First-principles data

Crystal, Symmetry, measured, Functional, Result
Sc₄TiNi₅, "Cmmm, orthorhombic", -, r2SCAN, calculated density 5.71 g cm⁻³; E_coh 4.84 eV atom⁻¹; total DOS at the Fermi energy 0.754 per eV per atom
As₁₆S₁₇, "P1, triclinic", -, r2SCAN, calculated density 3.07 g cm⁻³; decomposition energy (negative if stable) 20 meV atom⁻¹; E_coh 3.06 eV atom⁻¹
rock-salt SnTe, Fm-3m, "density 6.452 g/cm³ (300 K), cohesive energy 568 kJ/mol, or 2.94 eV per atom (heats of formation)", r2SCAN+rVV10, calculated density 6.46 g cm⁻³; E_coh 3.27 eV atom⁻¹; total DOS at the Fermi energy 0.002 per eV per atom
CaZnSi, "P6₃/mmc, hexagonal", -, r2SCAN, calculated density 3.51 g cm⁻³; decomposition energy (negative if stable) -53 meV atom⁻¹; E_coh 3.27 eV atom⁻¹; total DOS at the Fermi energy 0.14 per eV per atom